Calculated properties

transition-state theory on r2SCAN+rVV10 predicts that the reaction [C8H17S]* + Mo(CO)6 → [C8H17S]Mo(CO)5* + CO at a full inhibitor layer of 1-octanethiol (bound by OctSH → C8H17S* + ½ H2; 5.6 per nm²) on clean TiN(100) (supercell area 1.78 nm², p$_{gas}$ = 10 Pa) (remark: not checked against measurements; from a constrained structure, not a true saddle; with estimated vibrations) has a log10 of the prefactor of the reaction from the adsorbed state in s⁻¹ (250 °C) of 10.6 and a log10 of the rate constant of the reaction from the adsorbed state in s⁻¹ (250 °C) of -80.6.
transition-state theory on r2SCAN+rVV10 predicts that the reaction O-H* + HfCl4 → O-HfCl3* + HCl at a full inhibitor layer of CF3C2H4SH (bound by CF3C2H4SH + OH* → C3H4SF3* + H2O; 3.3 per nm²) on amorphous HfO$_2$ film surface with an areal OH density of 6.7/nm² (supercell area 1.19 nm², p$_{gas}$ = 10 Pa) (remark: not checked against measurements; an unconfirmed saddle; one patch of a glass that a learned potential made; with estimated vibrations) has a log10 of the prefactor of the reaction from the adsorbed state in s⁻¹ (250 °C) of 13.1, a log10 of the rate constant of the reaction from the adsorbed state in s⁻¹ (250 °C) of 8.0, a log10 of the reverse rate constant in s⁻¹ (250 °C) of 10.3 and a log10 of the reaction probability per collision (250 °C) of 0.0.
transition-state theory on r2SCAN+rVV10 gives the reaction Cu(dmap)2 → Cu(dmap)* + dmap* (Cu(dmap)2 = bis(1-dimethylamino-2-propoxo)copper) on bare Ru(0001) slab (supercell area 1.57 nm², p$_{gas}$ = 10 Pa) (remark: this method missed its lab check on sticking probabilities; a higher saddle may lie on the way; the adsorbed molecule has a nearly broken bond; with estimated vibrations) a log10 of the prefactor of the reaction from the adsorbed state in s⁻¹ (250 °C) of 12.5 and a log10 of the rate constant of the reaction from the adsorbed state in s⁻¹ (250 °C) of 1.7.
transition-state theory on r2SCAN+rVV10 predicts that the reaction Ru(chd)(CO)3 → RuC8H7O2* + H* + CO* (in which further bonds part too; Ru(chd)(CO)3 = tricarbonyl(1,3-cyclohexadiene)ruthenium) on bare Cu(111) slab (supercell area 0.88 nm², p$_{gas}$ = 10 Pa) (remark: this method missed its lab check on sticking probabilities; a lower, reacted state exists) has a log10 of the prefactor of the reaction from the adsorbed state in s⁻¹ (250 °C) of 12.8 and a log10 of the rate constant of the reaction from the adsorbed state in s⁻¹ (250 °C) of 3.4.
transition-state theory on r2SCAN+rVV10 gives the reaction [C4H9S]* + Hf(NEtMe)4 → NEtMe* + [C4H9S]Hf(NEtMe)3 (Hf(NEtMe)4 = tetrakis(ethylmethylamido)hafnium) at a full inhibitor layer of butanethiol (bound by BuSH → C4H9S* + ½ H2; 6.1 per nm²), less one molecule per cell, on bare W(110) slab (supercell area 1.48 nm², p$_{gas}$ = 10 Pa) (remark: not checked against measurements; from a constrained structure, not a true saddle; the reference layer relaxed to a lower form; with estimated vibrations) a log10 of the prefactor of the reaction from the adsorbed state in s⁻¹ (250 °C) of 9.4 and a log10 of the rate constant of the reaction from the adsorbed state in s⁻¹ (250 °C) of -62.6.